Simulation summary

Al2 Br8 Rb1 Tl1 (R$\bar{3}$, #148) by r2SCAN+rVV10 (remark: has imaginary modes; without LO-TO splitting) → ω$_{max}$(Γ) 417 cm-1
tricopper silicide (I4/mmm, #139) by r²SCAN → phonon cut-off frequency ν$_{max}$ 299 cm-1, centroid of the phonon DOS 186 cm-1, Debye temperature θ$_{D}$ from the average phonon frequency 356 K, largest frequency gap in the phonon band structure 0 cm-1, ZPE 34.5 meV atom⁻¹, constant-volume specific heat capacity at 298 K 0.424 J g⁻¹ K⁻¹
F6 Ge1 Zr1 (P2/c, #13), positive charge carriers (holes) by HSE06 with spin–orbit coupling → thermoelectric power (TEP) at 900 K with doping of 1e+18 per cubic centimetre 786 μV K⁻¹, thermoelectric power (TEP) at 900 K with doping of 1e+19 per cubic centimetre 587 μV K⁻¹, thermoelectric power (TEP) at 900 K with doping of 1e+20 per cubic centimetre 390 μV K⁻¹, thermoelectric power (TEP) at 900 K with doping of 1e+21 per cubic centimetre 196 μV K⁻¹
α-boron trioxide (P3$_{1}$21, #152), conduction-band electrons by HSE06 with spin–orbit coupling → thermoelectric power (TEP) at 600 K with doping of 1e+18 per cubic centimetre -733 μV K⁻¹, thermoelectric power (TEP) at 600 K with doping of 1e+19 per cubic centimetre -535 μV K⁻¹, thermoelectric power (TEP) at 600 K with doping of 1e+20 per cubic centimetre -338 μV K⁻¹, thermoelectric power (TEP) at 600 K with doping of 1e+21 per cubic centimetre -156 μV K⁻¹
S3 Se1 Sn2 (Cm, #8) by r2SCAN and r2SCAN+rVV10 → frequency of the highest polar LO mode 343 cm-1
Mg1 O9 Sb2 Sr3 (P$\bar{3}$m1, #164), positive charge carriers (holes) by HSE06 with spin–orbit coupling → thermoelectric power (TEP) at 300 K with doping of 1e+18 per cubic centimetre 695 μV K⁻¹, thermoelectric power (TEP) at 300 K with doping of 1e+19 per cubic centimetre 498 μV K⁻¹, thermoelectric power (TEP) at 300 K with doping of 1e+20 per cubic centimetre 308 μV K⁻¹, thermoelectric power (TEP) at 300 K with doping of 1e+21 per cubic centimetre 141 μV K⁻¹
Au2O(SeO3)2 (Pba2), holes by r2SCAN with spin–orbit coupling (remark: The undoped crystal's own electrons and holes change the coefficient by 10 μV/K or more up to 10¹⁸ per cm³ at 900 K, and the second set's often at heavier doping and lower temperature too. Those values hang on the gap, and on giving electrons and holes the same relaxation time. r2SCAN usually makes a gap too narrow. HSE06 gives these bands a gap of 3.03 eV; The holes are so heavy that they may hop rather than move in bands, which the calculation assumes) → maximum PF/τ at 300 K 3.7 ×10¹⁰ W/(m K² s), maximum PF/τ at 600 K 2.3 ×10¹⁰ W/(m K² s), maximum PF/τ at 900 K 1.7 ×10¹⁰ W/(m K² s)
Br3 In1 Mg1 (Pnma, #62) by r2SCAN+rVV10 and r2SCAN → vibrational frequency with the highest IR intensity 198 cm-1, I$_{IR}$ of the strongest band 275 km/mol, total integrated IR intensity 1013 km/mol, frequency of the highest polar LO mode 297 cm-1